PBEsol gives polar orthorhombic (Pca21) Hf$_{0.5}$Zr$_{0.5}$O$_{2}$ with Al on 12.5% of the cation sites and Ta on 12.5% of the cation sites (unstressed, one Hf$_{12}$Zr$_{12}$Al$_{4}$Ta$_{4}$O$_{64}$ special quasi-random structure, single-domain, long axis labelled 1, positive 3 along the polarization relative to the fluorite parent phase) (remark: not checked against measurements; uncertain, as one strain is very soft; functionals disagree widely) a piezoelectric constant d33 of -14.9 pm/V. r2SCAN+rVV10 gives charge-compensated Mo-doped polar orthorhombic ZrO$_{2}$ (Pca2_1) with Mo on 12.5% and vacancies on 6.25% of the cation sites (unstressed, one Zr$_{26}$Mo$_{4}$O$_{64}$ special quasi-random structure, single-domain, long axis labelled 1, positive 3 along the polarization relative to the fluorite parent phase) (remark: not checked against measurements; uncertain, as one strain is very soft; functionals disagree widely) a piezoelectric constant d33 of -1.9 pm/V. LDA gives polar orthorhombic (Pca21) ZrO2 with La on 6.25% of the cation sites and W on 3.12% of the cation sites (stress-free, one quasi-random Zr29La2WO64 cell, single domain, axis 1 the long one and 3 along the polarization as counted from fluorite) (remark: not checked against measurements) a piezoelectric constant d33 of -4.4 pm/V, a piezoelectric constant d31 of -1.5 pm/V, a piezoelectric constant d32 of -2.3 pm/V, a piezoelectric constant d15 of -2.1 pm/V, a piezoelectric constant d24 of 9.9 pm/V and a piezoelectric constant d33,f of a clamped film (along c) of -5.78 pm/V. r2SCAN+rVV10 gives wurtzite AlN with 16.7% Ca and 16.7% Ge on the cation sublattice (0 GPa, Al$_{32}$Ca$_{8}$Ge$_{8}$N$_{48}$ quasirandom supercell, single configuration, one polar domain) (remark: this method missed its lab check) a piezoelectric constant d33 of 5.7 pm/V, a piezoelectric constant d31 of -2.6 pm/V, a piezoelectric constant d15 of -4.1 pm/V and a piezoelectric constant d33,f of a clamped film (along c) of 3.94 pm/V. PBEsol gives polar orthorhombic Hf$_{0.5}$Zr$_{0.5}$O$_{2}$ (space group 29) with cation-site Be at 3.12% and compensating O vacancies on 1.56% of the O sublattice (unstressed, one Zr$_{16}$Hf$_{15}$BeO$_{63}$ special quasi-random structure, single-domain, long axis labelled 1, positive 3 along the polarization relative to the fluorite parent phase) (remark: not checked against measurements) a piezoelectric constant d33 of -2.2 pm/V, a piezoelectric constant d31 of -2.2 pm/V, a piezoelectric constant d32 of -2.5 pm/V, a piezoelectric constant d15 of -2.7 pm/V, a piezoelectric constant d24 of 8.9 pm/V and a piezoelectric constant d33,f of a clamped film (along c) of -3.66 pm/V. r2SCAN predicts that polar orthorhombic Hf$_{0.5}$Zr$_{0.5}$O$_{2}$ (space group 29) with cation-site Sc at 18.8% and compensating O vacancies on 4.69% of the O sublattice (unstressed, one Hf$_{13}$Zr$_{13}$Sc$_{6}$O$_{61}$ special quasi-random structure, single-domain, long axis labelled 1, positive 3 along the polarization relative to the fluorite parent phase) (remark: not checked against measurements; the polar phase is strongly distorted; a more distorted form of the stress-free polar phase is lower; uncertain, as one strain is very soft; functionals disagree widely) has a piezoelectric constant d33 of 1.8 pm/V. HSE06 predicts that polar orthorhombic (Pca21) Hf0.5Zr0.5O2 with Si on 3.12% of the cation sites and uncompensated vacancies on 3.12% of the O sites (stress-free, one quasi-random Zr16Hf15SiO62 cell, single domain, axis 1 the long one and 3 along the polarization as counted from fluorite) (remark: not checked against measurements) has a piezoelectric constant d33 of -1.0 pm/V, a piezoelectric constant d31 of -4.2 pm/V, a piezoelectric constant d32 of -3.1 pm/V, a piezoelectric constant d15 of -3.4 pm/V, a piezoelectric constant d24 of 5.9 pm/V and a piezoelectric constant d33,f of a clamped film (along c) of -2.98 pm/V. r2SCAN predicts that polar orthorhombic (Pca21) ZrO$_{2}$ with Sn on 25% of the cation sites (unstressed, one Zr$_{24}$Sn$_{8}$O$_{64}$ special quasi-random structure, single-domain, long axis labelled 1, positive 3 along the polarization relative to the fluorite parent phase) (remark: not checked against measurements; uncertain, as one strain is very soft) has a piezoelectric constant d33 of -12.6 pm/V, a piezoelectric constant d31 of -50.9 pm/V, a piezoelectric constant d32 of 3.7 pm/V, a piezoelectric constant d15 of -25.0 pm/V and a piezoelectric constant d24 of 3.8 pm/V. r2SCAN+rVV10 predicts that wurtzite GaN with 25% Sr and 25% Zr on the cation sublattice (0 GPa, Ga$_{24}$Sr$_{12}$Zr$_{12}$N$_{48}$ quasirandom supercell, single configuration, one polar domain) (remark: this method missed its lab check) has a piezoelectric constant d33 of 19.8 pm/V, a piezoelectric constant d31 of -7.3 pm/V, a piezoelectric constant d15 of -6.7 pm/V and a piezoelectric constant d33,f of a clamped film (along c) of 10.89 pm/V. r2SCAN+rVV10 predicts that wurtzite GaN with 4.17% Mg and 2.08% Ta on the cation sublattice (0 GPa, Ga$_{45}$Mg$_{2}$TaN$_{48}$ quasirandom supercell, single configuration, one polar domain) (remark: this method missed its lab check) has a piezoelectric constant d33 of 3.1 pm/V, a piezoelectric constant d31 of -1.5 pm/V, a piezoelectric constant d15 of -3.3 pm/V and a piezoelectric constant d33,f of a clamped film (along c) of 2.28 pm/V. r2SCAN+rVV10 gives polar orthorhombic HfO$_{2}$ (space group 29) with cation-site La at 12.5% and compensating O vacancies on 3.12% of the O sublattice (unstressed, one Hf$_{28}$La$_{4}$O$_{62}$ special quasi-random structure, single-domain, long axis labelled 1, positive 3 along the polarization relative to the fluorite parent phase) (remark: not checked against measurements) a piezoelectric constant d33 of 0.8 pm/V, a piezoelectric constant d31 of -2.1 pm/V, a piezoelectric constant d32 of -2.5 pm/V, a piezoelectric constant d15 of -0.5 pm/V, a piezoelectric constant d24 of 8.4 pm/V and a piezoelectric constant d33,f of a clamped film (along c) of -0.82 pm/V. PBEsol gives polar orthorhombic (Pca21) HfO2 with Y on 12.5% of the cation sites and compensating vacancies on 3.12% of the O sites (stress-free, one quasi-random Hf28Y4O62 cell, single domain, axis 1 the long one and 3 along the polarization as counted from fluorite) (remark: not checked against measurements) a piezoelectric constant d33 of -1.0 pm/V, a piezoelectric constant d31 of 3.2 pm/V, a piezoelectric constant d32 of -3.6 pm/V, a piezoelectric constant d15 of 5.6 pm/V, a piezoelectric constant d24 of 9.5 pm/V and a piezoelectric constant d33,f of a clamped film (along c) of -1.30 pm/V. r2SCAN predicts that wurtzite Al$_{0.67}$Sc$_{0.33}$N containing 2.08 at.% lutetium relative to total cations (0 GPa, Al$_{31}$Sc$_{16}$LuN$_{48}$ quasirandom supercell, single configuration, one polar domain) (remark: the same calculation in r2SCAN+rVV10 missed its lab check) has a piezoelectric constant d33 of 22.0 pm/V, a piezoelectric constant d31 of -7.9 pm/V, a piezoelectric constant d15 of -2.2 pm/V and a piezoelectric constant d33,f of a clamped film (along c) of 11.84 pm/V. HSE06 predicts that polar orthorhombic Hf$_{0.5}$Zr$_{0.5}$O$_{2}$ (space group 29) with cation-site Er at 6.25% and compensating O vacancies on 1.56% of the O sublattice (unstressed, one Hf$_{15}$Zr$_{15}$Er$_{2}$O$_{63}$ special quasi-random structure, single-domain, long axis labelled 1, positive 3 along the polarization relative to the fluorite parent phase) (remark: not checked against measurements) has a piezoelectric constant d33 of -1.5 pm/V, a piezoelectric constant d31 of -3.2 pm/V, a piezoelectric constant d32 of -2.1 pm/V, a piezoelectric constant d15 of -3.3 pm/V, a piezoelectric constant d24 of 6.5 pm/V and a piezoelectric constant d33,f of a clamped film (along c) of -3.02 pm/V. r2SCAN+rVV10 predicts that polar orthorhombic (Pca21) Hf$_{0.5}$Zr$_{0.5}$O$_{2}$ with Lu on 3.12% of the cation sites and Ta on 3.12% of the cation sites (unstressed, one Hf$_{15}$Zr$_{15}$LuTaO$_{64}$ special quasi-random structure, single-domain, long axis labelled 1, positive 3 along the polarization relative to the fluorite parent phase) (remark: not checked against measurements) has a piezoelectric constant d33 of -2.4 pm/V, a piezoelectric constant d31 of -2.8 pm/V, a piezoelectric constant d32 of -2.3 pm/V, a piezoelectric constant d15 of -2.7 pm/V, a piezoelectric constant d24 of 7.4 pm/V and a piezoelectric constant d33,f of a clamped film (along c) of -3.94 pm/V. HSE06 gives wurtzite AlN with 4.17% Li and 8.33% Ti on the cation sublattice (0 GPa, Al$_{42}$Ti$_{4}$Li$_{2}$N$_{48}$ quasirandom supercell, single configuration, one polar domain) (remark: the same calculation in r2SCAN+rVV10 missed its lab check) a piezoelectric constant d33 of 7.0 pm/V, a piezoelectric constant d31 of -2.7 pm/V, a piezoelectric constant d15 of -2.3 pm/V and a piezoelectric constant d33,f of a clamped film (along c) of 5.09 pm/V.